Within r²SCAN, NdRhIn (P6̄2m, no. 189) is found to have an electrons per atom (filled shells, In 5p) of 2.0 and a band centre from the Fermi level (filled shells, In 5p) of -2.39 eV.
Within r²SCAN, KTl(SeH)2 (I4/m) is found to have an electrons per atom (filled shells, K 3p) of 6.0, a band centre from the valence band top (filled shells, K 3p) of -13.57 eV, an electrons per atom (filled shells, Tl 6s) of 1.9, a band centre from the valence band top (filled shells, Tl 6s) of -4.30 eV, an electrons per atom (filled shells, Tl 6p) of 1.0 and an electrons per atom (filled shells, H 1s) of 0.6.
VPt6Sn (P4/mmm) was studied in r²SCAN, where its electrons per atom (filled shells, Sn 5p) equals 2.6 and its band centre from the Fermi level (filled shells, Sn 5p) equals -5.44 eV.
Sr₂RhPt₃Ge₄ (P4̄m2, no. 115) was studied in r²SCAN, where its electrons per atom (filled shells, Ge 4p) equals 3.0 and its band centre from the Fermi level (filled shells, Ge 4p) equals -3.66 eV.
U₂Co₃Ge (P6₃/mmc, no. 194) was studied in r²SCAN, where its electrons per atom (filled shells, Ge 4s) equals 1.2, its band centre from the Fermi level (filled shells, Ge 4s) equals -9.60 eV, its electrons per atom (filled shells, Ge 4p) equals 2.7 and its band centre from the Fermi level (filled shells, Ge 4p) equals -3.80 eV.
VCoPt₁₄ (P4/mmm, no. 123) was studied in r²SCAN, where its electrons per atom (filled shells, V 3d) equals 3.7, its band centre from the Fermi level (filled shells, V 3d) equals -2.43 eV, its electrons per atom (filled shells, Co 3d) equals 7.5, its band centre from the Fermi level (filled shells, Co 3d) equals -2.75 eV, its electrons per atom (filled shells, Pt 5d) equals 8.9 and its band centre from the Fermi level (filled shells, Pt 5d) equals -3.54 eV.
Within r²SCAN+rVV10, Cs₃Na₂I₃Cl₂ (I4/mmm, no. 139) is found to have an electrons per atom (filled shells, Cs 5p) of 6.0, a band centre from the valence band top (filled shells, Cs 5p) of -7.14 eV, an electrons per atom (filled shells, I 5p) of 5.7, a band centre from the valence band top (filled shells, I 5p) of -0.62 eV, an electrons per atom (filled shells, Cl 3p) of 5.8 and a band centre from the valence band top (filled shells, Cl 3p) of -1.97 eV.
U3O6S2 (Amm2) was studied in r²SCAN+U, where its electrons per atom (filled shells, U 6d) equals 1.8, its band centre from the valence band top (filled shells, U 6d) equals -4.57 eV, its electrons per atom (filled shells, U 5f) equals 2.5, its band centre from the valence band top (filled shells, U 5f) equals -2.42 eV, its electrons per atom (filled shells, O 2p) equals 4.5 and its band centre from the valence band top (filled shells, O 2p) equals -3.92 eV.